First-principles data

## SnSi2O6 (space group C222), +2.4% uniaxial strain along [010]
HSE06@PBE results
calculated minimum vertical band gap: 5.103 eV

## Ga3AlN4 (space group P-43m)
GFN1-xTB (tight binding) results
V/N: 12.8 Å3/atom

## lanthanum yttrium oxide (space group P3m1), -1.5% biaxial strain in the (10-10) plane
PBEsol results
remark: without LO-TO splitting
highest phonon wavenumber at q = 0 (without LO–TO splitting): 499 cm-1

## HfRuB (space group P-62m)
PBEsol results
density ρ: 12.66 g/cc
mean nearest-neighbour distance: 2.386 Å
lattice parameter a: 6.463 Å
unit-cell edge length c: 3.157 Å
mean Ru-site bond distance (CN = 12): 2.633 Å